Computed values

Compound	Space group	Case	Theory	Calculated band-gap energy [eV]
Ti3Cu2Ga	P4/mmm	-	PBEsol	0.00
Li2TlAsS4	I-42m	(100) surface, 13.2 Å film	TM	1.78
Pd4Ag3Ga	No. 139	-	HSEsol	0.00
clinopyroxene CaZnGe2O6	No. 15	-	HSE06	4.54
CaInN	-	slab cut parallel to the (100) plane, thickness t ≈ 11 Å (ordered-cell indices), Tl substitution at the outermost In sites	HISS	0.00
Mn2Fe5	No. 2	(100)-oriented surface, t_film = 8.7 Å	HSE06	0.00
Ti2NbRu3	No. 123	(101)-oriented surface, t_film = 8.7 Å	HSE06	0.00
MgGa2	No. 194	(0001)-oriented surface, t_film = 6.8 Å	HISS	0.00
Y3Zn2Si4	No. 12	(010)-oriented surface, t_film = 8.1 Å	optB88-vdW	0.00
SrAgCu	-	(11-20) film, about 11 Å thick	HISS	0.00
FePd2Ni6	No. 12	(010)-oriented surface, t_film = 5.3 Å	HSE06	0.00
Ag9Cu	P4/m	(110) surface, 4.5 Å film	r2SCAN+D3(BJ)-ATM+SOC	0.00
Mg2Eu	-	(10-10) film, about 11 Å thick, with Sr for the outermost Eu	PBEsol	0.00
NaPoSe2	I41/amd	(101) surface, 16.0 Å film	HSE06	0.00
Sc2AsTe	P63/mmc	(11-20) surface, 7.8 Å film	HSE06	0.00
Zn2HgBiI3	No. 6	-	HSE06	1.10
Si2C	No. 119	(100)-oriented surface, t_film = 6.5 Å	LDA	0.00
CsBeF3	No. 19	(100)-oriented surface, t_film = 9.6 Å	r2SCAN-L	6.32
KMoPO5Cl	No. 129	(100)-oriented surface, t_film = 12.9 Å	HSE06	2.71
YTi2Ga2	No. 139	-	PBEsol	0.00
GdCuAl4Ge2	No. 12	-	HISS	0.00
ScAgSe2	No. 19	-	HSE06	1.73
Sn3S4Se2	R3	sheet, 2 layers	GW (G0W0@r2SCAN)	2.45
Sc4Ir2Rh	No. 166	-	r2SCAN+rVV10	0.00